Simulation summary

Cs4U(SCN)8 (#85) / r2SCAN+rVV10 / magnetisation 0.031 T
Rb2NpIr3O12 (#166) / r²SCAN / magnetisation 0.021 T / spin polarisation at Fermi level 10 %
Sc2Ni9Zn (#123) / r²SCAN / magnetisation 0.22 T / spin polarisation at Fermi level -66 %
MnRh3Pt12 (#123) / r²SCAN / magnetisation 0.014 T / spin polarisation at Fermi level 3 %
CsTlMoBr6 (P-31c) / r2SCAN+U+rVV10 / magnetisation 0.065 T
Rb2TlNpCl6 (#14) / r2SCAN+U / magnetisation 0.13 T
NaUTiS4 (#74) / r²SCAN / magnetisation 0.21 T / spin polarisation at Fermi level 100 %
Pu2Rh2In (#127) / r²SCAN / magnetisation 1.08 T / spin polarisation at Fermi level 65 %
Ba3PtP (P21/c) / r2SCAN+rVV10 / magnetisation 0.046 T / spin polarisation at Fermi level 54 %
Fe5Cu (#65) / r²SCAN / magnetisation 2.22 T / spin polarisation at Fermi level -67 %
NbMo2Cr (#216) / r²SCAN / magnetisation 0.12 T / spin polarisation at Fermi level -26 %
CaMn2(P2O7)2 (#1) / r2SCAN+U / magnetisation 0.34 T
RbUMoO6 (#74) / r2SCAN+U / magnetisation 0.076 T
ScHf2Zn9 (#166) / r²SCAN / magnetisation 0.11 T / spin polarisation at Fermi level -10 %
Ac4Al3VO12 (#229) / r2SCAN+U / magnetisation 0.099 T
Ti8Ta2Nb (#12) / r²SCAN / magnetisation 0.091 T / spin polarisation at Fermi level 1 %
Rb2UI4F2 (C2/m) / r2SCAN+U / magnetisation 0.066 T
BaVO3 (#20) / r2SCAN+U / magnetisation 0.18 T
Fe3Pt2 (#123) / r²SCAN / magnetisation 1.72 T / spin polarisation at Fermi level -60 %
HfZrCoCu (F-43m) / r²SCAN / magnetisation 0.069 T / spin polarisation at Fermi level 14 %
Sc3Te (#63) / r²SCAN / magnetisation 0.12 T / spin polarisation at Fermi level 12 %
Pd6CuAu (#123) / r²SCAN / magnetisation 0.082 T / spin polarisation at Fermi level -13 %
Ti2CoB2 (#127) / r²SCAN / magnetisation 0.26 T / spin polarisation at Fermi level 51 %
Tl2CrCl6 (#225) / r2SCAN+U+rVV10 / magnetisation 0.11 T / spin polarisation at Fermi level 91 %